Calculated properties

crystal & space group & theory & result \\
\hline
Y7C3OI6 & Pmma & hybrid DFT (HSE06) & theoretical electronic band gap 0.00 eV \\
tetragonal Dy$_5$Ni$_2$Sb & No. 140 & DFT (r2SCAN) & atomic volume 23.9 Å³ per atom \\